{"compound": "CaAl2Te4", "space_group": "Cccm", "method": "r2SCAN+rVV10", "gap slope with pressure [meV/GPa]": -34.7, "calculated gap slope with log volume [eV]": 1.05, "calculated least direct gap slope with log volume [eV]": -0.03, "hydrostatic bulk modulus [GPa]": 30.2}
{"compound": "Ca4Ta6O19", "space_group": "I23", "method": "r²SCAN", "gap slope with pressure [meV/GPa]": 7.3, "calculated gap slope with log volume [eV]": -0.75, "calculated least direct gap slope with log volume [eV]": -0.75, "hydrostatic bulk modulus [GPa]": 103}